Crystal; Space group; System; Method; Remark; Result
InAl2P3 (indium aluminum phosphide); #31; constrained to the InAl2As3 lattice; r2SCAN; -; calculated band-gap energy 1.72 eV
Al2TeSe4; #87; -; r2SCAN; -; "lowest zone-centre optic mode frequency (negative when imaginary) 90.32 cm^-1; average ε∞ 7.581; direction-averaged n(0) 2.753; birefringence n∥ − n⊥ relative to the optic axis -0.616"
RbY2CsS4 (rubidium yttrium cesium sulfide); #187; -; PBEsol+SOC; -; bulk modulus K 46 GPa
Ti-Mn-Au compound Ti3MnAu8; #71; -; PBEsol; doubtful: it relaxed to a cell whose proportions differ from the given one's by over 8%; formation energy -0.39 eV/atom
Al5InAs6; P-31m; -; HSE03; -; density of states within about 0.4 eV of the Fermi energy 0.266 states/eV per atom
InGaPAs; P3m1; +1.6% biaxial strain in the (10-10) plane, other dimensions held; r2SCAN; without LO-TO splitting; highest-frequency Γ mode without LO–TO splitting 347 cm^-1
AgTlGeF6; #149; -; PBEsol; -; formation energy -2.01 eV/atom
KGaGeSeS3; #1; -; PBEsol; -; calculated lowest direct band-gap energy E_dir 2.370 eV
ordered MgS0.2Se0.8; #71; 8 GPa; mBJ; -; calculated band-gap energy 2.97 eV
AgZnInS3 (silver zinc indium sulfide); #8; -; r2SCAN; -; conduction-band effective mass 0.15 m_e
KSrHgAs; F-43m; on the lattice of KSrHgSb; LDA; -; calculated band-gap energy 0.72 eV
KRbLi2ZrTe4; #3; -; WC; -; formation energy -0.98 eV/atom